We ran r²SCAN+SOC on holes in the valence band of K5CuSb2 (R-3m, rhombohedral) (remark: The undoped crystal's own electrons and holes change the coefficient by 10 μV/K or more up to 10¹⁸ per cm³ at 900 K, and the second set's often at heavier doping and lower temperature too. Those values hang on the gap, and on giving electrons and holes the same relaxation time. r2SCAN usually makes a gap too narrow. HSE06 gives these bands a gap of 1.34 eV) and found that its thermoelectric power at 300 K and a carrier density of 1e+18 cm⁻³ is 534 μV K⁻¹, its thermoelectric power at 300 K and a carrier density of 1e+19 cm⁻³ is 339 μV K⁻¹, its thermoelectric power at 300 K and a carrier density of 1e+20 cm⁻³ is 170 μV K⁻¹ and its thermoelectric power at 300 K and a carrier density of 1e+21 cm⁻³ is 95 μV K⁻¹.
When holes in the valence band of Ag2BeGeSe4 (I-4, tetragonal) is calculated with HSE06+SOC, the thermoelectric power at 300 K and a carrier density of 1e+18 cm⁻³ is 452 μV K⁻¹, the thermoelectric power at 300 K and a carrier density of 1e+19 cm⁻³ is 265 μV K⁻¹, the thermoelectric power at 300 K and a carrier density of 1e+20 cm⁻³ is 134 μV K⁻¹ and the thermoelectric power at 300 K and a carrier density of 1e+21 cm⁻³ is 80 μV K⁻¹.
When conduction-band electrons in CaRhF5 (C2/c, monoclinic) is calculated with HSE06+SOC, the thermoelectric power at 300 K and a carrier density of 1e+18 cm⁻³ is -697 μV K⁻¹, the thermoelectric power at 300 K and a carrier density of 1e+19 cm⁻³ is -499 μV K⁻¹, the thermoelectric power at 300 K and a carrier density of 1e+20 cm⁻³ is -303 μV K⁻¹ and the thermoelectric power at 300 K and a carrier density of 1e+21 cm⁻³ is -117 μV K⁻¹.
When holes in the valence band of AgNbS3 (Cmcm, orthorhombic) is calculated with r²SCAN+SOC (remark: The undoped crystal's own electrons and holes change the coefficient by 10 μV/K or more up to 10¹⁹ per cm³ at 300 K, up to 10²⁰ at 600 K and up to 10²⁰ at 900 K, and the second set's often at heavier doping and lower temperature too. Those values hang on the overlap, and on giving electrons and holes the same relaxation time. r2SCAN can close a real gap. HSE06 gives these bands a gap of 0.29 eV), the thermoelectric power at 300 K and a carrier density of 1e+18 cm⁻³ is 20 μV K⁻¹, the thermoelectric power at 300 K and a carrier density of 1e+19 cm⁻³ is 31 μV K⁻¹, the thermoelectric power at 300 K and a carrier density of 1e+20 cm⁻³ is 66 μV K⁻¹ and the thermoelectric power at 300 K and a carrier density of 1e+21 cm⁻³ is 28 μV K⁻¹.